Crystal, Theory, Remark, Result
reaction Ti(CH3CH(CH3)O)4* + H* → Ti(CH3CH(CH3)O)3* + CH3CH(CH3)OH* on Si-terminated C54-TiSi2(111), harmonic transition-state theory on optB88-vdW//rev-vdW-DF2, "the same calculation in rev-vdW-DF2 missed its lab check on barriers; the saddle is only one stage's, and another may be higher; DFT didn't follow the whole path", "log10 of the forward rate constant in site⁻¹ s⁻¹ at 200 °C and unit coverages -4.4; log10 of the forward rate constant in site⁻¹ s⁻¹ at 300 °C and unit coverages -1.3; log10 of the forward rate constant in site⁻¹ s⁻¹ at 400 °C and unit coverages 1.0; log10(k_rev/s⁻¹) at 300 °C, per site at unit coverages 4.1"
the reaction WBr4* → WBr3* + Br* on W(110), harmonic transition-state theory on r2SCAN+rVV10//rev-vdW-DF2, "the same calculation in rev-vdW-DF2 missed its lab check on barriers; the barrier may be too low, as DFT didn't follow the whole path; a reactant or product has no intact minimum", "200 °C forward rate constant, log10(k/s⁻¹) 10.6; 300 °C forward rate constant, log10(k/s⁻¹) 10.9; 400 °C forward rate constant, log10(k/s⁻¹) 11.2"